Simulation summary

rev-vdW-DF2 predicts that cyclo[CH2CH2CH2CH2CH2CH2CH2CH2] adsorbed on Al-terminated θ-CuAl2(001) has a largest C-C bond length inside the adsorbate of 1.54 Å. rev-vdW-DF2 gives CH₃CH₂CH₂CH₃ on the mixed cobalt/silicon-terminated CoSi (100) surface a largest C-C bond length inside the adsorbate of 1.53 Å. rev-vdW-DF2 gives chd adsorbed on Ru(0001) precovered with 2.9 tmm per nm² (1.02 nm² cell, chd: 1,3-cyclohexadiene, tmm: trimethylenemethane) a largest C-C bond length inside the adsorbate of 1.53 Å. rev-vdW-DF2 gives MoH2(cyclo[CCHCHCHCH])Cp adsorbed on Si-terminated Mo5Si3(110) a largest C-C bond length inside the adsorbate of 1.47 Å and a longest Mo–H bond in the adsorbed species of 1.86 Å. rev-vdW-DF2 gives Ti(CH₃C(CH₂)CH₃)Br₃ adsorbed on Al₃Ti(110) terminated by a layer of Al atoms (remark: some starts fell apart, so it may be short-lived) a largest C-C bond length inside the adsorbate of 1.55 Å. rev-vdW-DF2 gives cyclo[CH(SiH₂)CHCHCHCH] adsorbed on RuSi(110) (CsCl structure) with mixed Ru/Si termination a largest C-C bond length inside the adsorbate of 1.52 Å. rev-vdW-DF2 predicts that cyclo[CH(SiH₂)CHCHCHCH] on Si-terminated IrSi(011) (axes b < a < c) has a largest C-C bond length inside the adsorbate of 1.58 Å. rev-vdW-DF2 gives Ir(EtCp)(cod) adsorbed on Ir(111) precovered with 1.2 (EtCp) per nm² (1.61 nm² cell, cod: 1,5-cyclooctadiene) a largest C-C bond length inside the adsorbate of 1.54 Å and a longest Ir–C bond in the adsorbed species of 2.30 Å. rev-vdW-DF2 gives Ti(N(CH3)2)Cp adsorbed on Si-terminated TiSi(210) (axes b < c < a) a largest C-C bond length inside the adsorbate of 1.43 Å. rev-vdW-DF2 gives Rh(CF₃C(O)CC(CF₃)O)(CO)₂* on Rh(111) a largest C-C bond length inside the adsorbate of 1.56 Å and a longest C–F bond in the adsorbed species of 1.37 Å. rev-vdW-DF2 gives TaCp(CO)4 adsorbed on Al-terminated Al3Ta(110) a largest C-C bond length inside the adsorbate of 1.44 Å and a longest C–O bond in the adsorbed species of 1.46 Å.